Calculated properties

formula & system & functional & remark & result \\
\hline
wet chemical oxidation of the In-As bond in InAs (cluster model In(OH)₂(H₂O)-AsH₂) by aqueous H₂O₂ & 4 further explicit waters, etchant at 1 mol/L, multistep oxidation & ωB97M-V/C-PCM//B3LYP-D4 & this method missed its lab check; B3LYP-D4 and ωB97M-V disagree, so the saddle may be misplaced; probably too high, as this functional overestimates saddles with a long O-O bond; the metal has fewer neighbors than in many solids, so may react far more easily than its film; the metal may hold too few waters; ωB97M-V's barriers on metals are below measured ones & activation free energy at 25 °C (largest rise from the reactants or any earlier minimum) 133.0 kJ mol⁻¹; log10 k (Eyring, per bond, k in s⁻¹, 25 °C, 1 M etchant) -10.5 \\
the aqueous oxidation of the Si-Sn bond of Si(OH)3-SnH3 (a cluster model of SiGeSn) by peracetic acid & 3 further explicit waters, etchant at 1 mol/L, an alternative to the lowest path found, one-step oxidation & ωB97M-V/SMD//B3LYP-D4 & this method missed its lab check & activation free energy at 25 °C (largest rise from the reactants or any earlier minimum) 73.9 kJ mol⁻¹ \\
cleavage of the Si–Si bond in the Si cluster model Si(SiH₃)F₂-SiH₃ by aqueous HF₂⁻ & 4 further explicit waters, etchant at 1 mol/L, an alternative to the lowest path found, associative path & ωB97M-V/SMD//B3LYP-D4 & this method missed its lab check; rough, as a constrained structure stands in for a saddle & activation free energy at 25 °C (largest rise from the reactants or any earlier minimum) 57.2 kJ mol⁻¹ \\
aqueous cleavage of the Si-O bond of Si-OH at a corner of the cube Si8O12, whose other corners bear H (a cluster model of SiO2) by HF & 3 further explicit waters, etchant at 1 mol/L, associative path & ωB97M-V/C-PCM//B3LYP-D4 & this method missed its lab check & activation free energy at 25 °C (largest rise from the reactants or any earlier minimum) 78.0 kJ mol⁻¹; log10 k (Eyring, per bond, k in s⁻¹, 25 °C, 1 M etchant) -0.9 \\
the aqueous cleavage of the Si-N bond of Si(NH2)2-NH in the ring Si(NH2)2NH(SiH2NH)3 (a cluster model of silicon nitride) by acid hydrolysis with H3O⁺ & 3 further explicit waters, etchant at 1 mol/L, an alternative to the lowest path found, associative path & PBE0-D3(BJ)/SMD//B3LYP-D4 & this method missed its lab check; ωB97M-V's Si-N barriers are far below those from measured etch rates & activation free energy at 25 °C (largest rise from the reactants or any earlier minimum) 60.3 kJ mol⁻¹ \\
the aqueous cleavage of the Si-N bond of SiF3-N(SiH3)2 (a cluster model of silicon nitride) by water & no further explicit waters, etchant at 1 mol/L, associative path & LC-ωPBE-D3(BJ)/SMD//B3LYP-D4 & this method missed its lab check; ωB97M-V's Si-N barriers are far below those from measured etch rates & activation free energy at 25 °C (largest rise from the reactants or any earlier minimum) 110.9 kJ mol⁻¹; lg(k/s⁻¹) per bond from Eyring theory in pure H2O at 25 °C -6.6 \\
cleavage of the Si-N bond in SiF₃-N(SiH₃)₂, a cluster model of silicon nitride, by NH₂OH via its O atom, in water & 3 further explicit waters, etchant at 1 mol/L, associative path & r2SCAN-D4/SMD//B3LYP-D4 & this method missed its lab check; ωB97M-V's Si-N barriers are far below those from measured etch rates & ΔG‡ at 25 °C (maximum rise in G from the reactants or any prior on- or off-path minimum) 61.2 kJ mol⁻¹; log10 k (Eyring, per bond, k in s⁻¹, 25 °C, 1 M etchant) 2.1 \\
aqueous Si–N bond cleavage in Si(NH₂)₂F-N(SiH₃)₂ (Si3N4 cluster model) by H2O with the assistance of H₃PO₄ & 3 further explicit waters, etchant at 1 mol/L, associative path & ωB97M-V/C-PCM//B3LYP-D4 & this method missed its lab check; probably overstates the barrier, as another protonated group would leave first; counts from a minimum that may not be reached; ωB97M-V's Si-N barriers are far below those from measured etch rates & ΔG‡ at 25 °C (maximum rise in G from the reactants or any prior on- or off-path minimum) 47.1 kJ mol⁻¹; log10 k (Eyring, per bond, k in s⁻¹, 25 °C, 1 M etchant) 4.5 \\
the aqueous oxidation of the Si-Ge bond of SiH2(OH)-GeH3 (a cluster model of SiGe) by peracetic acid with HF & 3 further explicit waters, etchant at 1 mol/L, its parts already together, an alternative to the lowest path found, multistep oxidation & r2SCAN-D4/SMD//B3LYP-D4 & this method missed its lab check; ωB97M-V's barriers for Ge and SiGe are far above those from measured etch rates & activation free energy at 25 °C (largest rise from the reactants or any earlier minimum) 57.3 kJ mol⁻¹ \\
the aqueous cleavage of the Si-O bond of Si(OH)3-OSi(OH)3 (a cluster model of SiO2) by HF & 4 further explicit waters, etchant at 1 mol/L, an alternative to the lowest path found, associative path & r2SCAN-D4/SMD//B3LYP-D4 & this method missed its lab check & activation free energy at 25 °C (largest rise from the reactants or any earlier minimum) 52.6 kJ mol⁻¹ \\
aqueous Ge–O cleavage reaction between F⁻ and Ge(OH)₃-OSiH₃ (a molecular model of the oxide of SiGe) & no further explicit waters, etchant at 1 mol/L, associative path & r2SCAN-D4/SMD//B3LYP-D4 & this method missed its lab check; with so few waters the barrier may be far off & activation free energy at 25 °C (largest rise from the reactants or any earlier minimum) 67.8 kJ mol⁻¹; log10 k (Eyring, per bond, k in s⁻¹, 25 °C, 1 M etchant) 0.9 \\
rupture of the Si–N linkage upon H₂PO₄⁻ attack on SiH(OH)₂–NHSiH₃ (a molecular model of silicon nitride) in aqueous media & 3 further explicit waters, etchant at 1 mol/L, associative path & LC-ωPBE-D3(BJ)/SMD//B3LYP-D4 & this method missed its lab check; ωB97M-V's Si-N barriers are far below those from measured etch rates & activation free energy at 25 °C (largest rise from the reactants or any earlier minimum) 54.8 kJ mol⁻¹; log10 k (Eyring, per bond, k in s⁻¹, 25 °C, 1 M etchant) 3.2 \\
Si-O bond breaking by acid hydrolysis (H₃O⁺, aqueous) in the Si(OSiH₃)F₂-OSiH₃ cluster model of SiO₂ & 6 further explicit waters, etchant at 1 mol/L, associative path & ωB97M-V/SMD//B3LYP-D4 & this method missed its lab check; probably too high, as the hydronium must stay beside the bond & activation free energy at 25 °C (largest rise from the reactants or any earlier minimum) 56.1 kJ mol⁻¹; log10 k (Eyring, per bond, k in s⁻¹, 25 °C, 1 M etchant) 3.0; Eyring log(k2/M⁻¹ s⁻¹) per bond at 25 °C and infinite dilution 3.0 \\
Ge–O bond cleavage in Ge(OGeH₃)₂(OH)-OGeH₃ (a cluster model of GeO₂) by HF₂⁻ in aqueous solution & 3 further explicit waters, etchant at 1 mol/L, associative path & ωB97M-V/C-PCM//B3LYP-D4 & this method missed its lab check & activation free energy at 25 °C (largest rise from the reactants or any earlier minimum) 33.9 kJ mol⁻¹; log10 k (Eyring, per bond, k in s⁻¹, 25 °C, 1 M etchant) 6.9 \\
Si–Ge bond oxidation reaction between Si(OH)₃-GeH₃ (cluster representation of SiGe) and the aqueous H₂O₂/HF system & 3 further explicit waters, etchant at 1 mol/L, its parts already together, an alternative to the lowest path found, multistep oxidation & ωB97M-V/C-PCM//B3LYP-D4 & this method missed its lab check; probably too high, as this functional overestimates saddles with a long O-O bond; ωB97M-V's barriers for Ge and SiGe are far above those from measured etch rates & activation free energy at 25 °C (largest rise from the reactants or any earlier minimum) 114.9 kJ mol⁻¹ \\
aqueous-phase scission of the silicon–germanium bond in Si(OH)₂F-GeH₃ (a molecular model for SiGe) by the F⁻ ion & 3 further explicit waters, etchant at 1 mol/L, associative path & LC-ωPBE-D3(BJ)/SMD//B3LYP-D4 & this method missed its lab check; ωB97M-V's barriers for Ge and SiGe are far above those from measured etch rates & activation free energy at 25 °C (largest rise from the reactants or any earlier minimum) 59.8 kJ mol⁻¹; log10 k (Eyring, per bond, k in s⁻¹, 25 °C, 1 M etchant) 2.3 \\
B(NH₂)(OH)–NHB(NH₂)₂ cluster model of boron nitride with its B–N bond cleaved by H₃PO₄ in aqueous solution & 3 further explicit waters, etchant at 1 mol/L, an alternative to the lowest path found, associative path & ωB97M-V/SMD//B3LYP-D4 & this method missed its lab check & activation free energy at 25 °C (largest rise from the reactants or any earlier minimum) 48.6 kJ mol⁻¹ \\
rupture of the Si–N bond of SiH(OH)₂-NHSiH₃ (a molecular model of silicon nitride) by the HF₂⁻ anion together with the NH₄⁺ cation in water & 3 further explicit waters, etchant at 1 mol/L, its parts already together, associative path & PBE0-D3(BJ)/SMD//B3LYP-D4 & this method missed its lab check; ωB97M-V's Si-N barriers are far below those from measured etch rates & activation free energy at 25 °C (largest rise from the reactants or any earlier minimum) 44.0 kJ mol⁻¹; log10 k (Eyring, per bond, k in s⁻¹, 25 °C, 1 M preassociated etchant) 5.1 \\
neutral aqueous hydrolysis of Si(GeH₃)₃–OH (a cluster mimicking SiGe) at the Si–O bond & 3 further explicit waters, in pure water, associative path & PBE0-D3(BJ)/SMD//B3LYP-D4 & this method missed its lab check & activation free energy at 25 °C (largest rise from the reactants or any earlier minimum) 79.2 kJ mol⁻¹; lg(k/s⁻¹) per bond from Eyring theory in pure H2O at 25 °C -1.1 \\
the aqueous cleavage of the Si-N bond of Si(NH2)F2-N(SiH3)2 (a cluster model of silicon nitride) by F⁻ with NH4⁺ & 3 further explicit waters, etchant at 1 mol/L, its parts already together, associative path & r2SCAN-D4/SMD//B3LYP-D4 & this method missed its lab check; probably overstates the barrier, as another protonated group would leave first; counts from a minimum that may not be reached; ωB97M-V's Si-N barriers are far below those from measured etch rates & ΔG‡ at 25 °C (maximum rise in G from the reactants or any prior on- or off-path minimum) 49.1 kJ mol⁻¹; log10 k (Eyring, per bond, k in s⁻¹, 25 °C, 1 M preassociated etchant) 4.2 \\
the aqueous cleavage of the Ge-Si bond of GeH2(OH)-SiH3 (a cluster model of SiGe) by acid hydrolysis with H3O⁺ & 3 further explicit waters, etchant at 1 mol/L, an alternative to the lowest path found, associative path & PBE0-D3(BJ)/SMD//B3LYP-D4 & this method missed its lab check; rough, as a constrained structure stands in for a saddle; probably too high, as the hydronium must stay beside the bond; ωB97M-V's barriers for Ge and SiGe are far above those from measured etch rates & activation free energy at 25 °C (largest rise from the reactants or any earlier minimum) 196.5 kJ mol⁻¹ \\
aqueous cleavage of the Si-H bond of SiH2(NH2)-H (a cluster model of hydrogen-rich nitride or polysilazane) by HF & 3 further explicit waters, etchant at 1 mol/L, an alternative to the lowest path found, associative path & ωB97M-V/SMD//B3LYP-D4 & this method missed its lab check & activation free energy at 25 °C (largest rise from the reactants or any earlier minimum) 110.3 kJ mol⁻¹ \\
reaction in which HF₂⁻ cleaves the B–O bond of the borosilicate glass model fragment B(OH)₂-OSi(OH)₃ in an aqueous medium & 4 further explicit waters, etchant at 1 mol/L, associative path & LC-ωPBE-D3(BJ)/SMD//B3LYP-D4 & this method missed its lab check & activation free energy at 25 °C (largest rise from the reactants or any earlier minimum) 40.9 kJ mol⁻¹; log10 k (Eyring, per bond, k in s⁻¹, 25 °C, 1 M etchant) 5.6 \\